[PET-OMAD-S (machine-learned potential)] ordered AgAlSe0.5S1.5 (C2, no. 5): shear modulus (Hill average) = 18.17 GPa, Young's modulus (Hill average) = 50.01 GPa, highest zone-centre vibration of the computed cell = 427.9 cm⁻¹, energy of mixing from AgAlSe2 and AgAlS2 in the I-42d structure = 2.545 meV/atom, Poisson's ratio (Hill average) = 0.376, longitudinal speed of sound in a polycrystal = 4.612 km/s